We ran CCSD(T)//ωB97X-D3(BJ) on the reaction Sn(O)H(g) → SnH(g) + O(g) (remark: not checked against measurements) and found that its bond dissociation energy D_0 is 3.56 eV.

When a vacancy of N in wurtzite AlN (P63mc) (charge +2, spin 1/2, about C3v symmetry, nucleus: N with 4 Al at 1.84 to 1.91 Å, 1.84 Å from the atom with the most spin, mean of 3 alike) is calculated with PBEsol on HSE06 geometries, the isotropic ¹⁴N hfcc is 4.51 MHz, the ¹⁴N anisotropic hyperfine constant b (A∥ = a + 2b) is 1.64 MHz, the ¹⁴N quadrupole coupling constant e²qQ/h is 0.45 MHz and the net spin within the atom's Voronoi cell is 0.032 electrons.